DFT results

1. rhombohedral NaPb₂BiO₆ (R3): a fit to the RPA's screening (on r²SCAN's bands) screening parameter 1.28 Å⁻¹
2. V3O6(AsO4) (P-4m2): r²SCAN+U bulk modulus 54 GPa
3. monoclinic LiCa₃Si₂N₅ (C2/c): Boltzmann equation in r²SCAN fraction of the phonon thermal conductivity carried by interband tunneling at 300 K (r2SCAN BTE) 59.11 %, r2SCAN BTE mode-averaged phonon linewidth normalized by frequency at 300 K 7.42 %
4. α-CdSO4 (Pmn21): HSE06 hybrid DFT calculated band gap 5.15 eV